{"formula": "BaSi2", "sg": "P4332", "case": "neutral K at an interstitial site, 24-atom cell, Si-rich", "xc": "DFT (LDA)", "remark": "doubtful: it includes the strain energy of another functional's geometry", "formation energy [eV]": 3.54}